Bi2Zr6O15 (space group P-1)
functional: PBEsol
ρ_calc: 6.77 g/cc
decomposition energy (negative if stable): 26 meV atom⁻¹

W2Pt2C(0001) surface (space group P-3m1)
functional: r2SCAN
surface formation energy: 1.56 J/m2